SnPtS4, nanosheet by r2SCAN => ionisation energy 6.37 eV
Mn3IrN [R-3m, rhombohedral] by r2SCAN (remark: not the ground state) => theoretical E_g 0.00 eV
Au3Li [Pm-3m] by LDA (remark: doubtful) => DOS near E_F (about ±0.2 eV) 0.249 states/eV per atom
Ti2Ni2GeSi [P2_1/m, monoclinic] by LDA => DOS near E_F (about ±0.4 eV) 0.557 states/eV per atom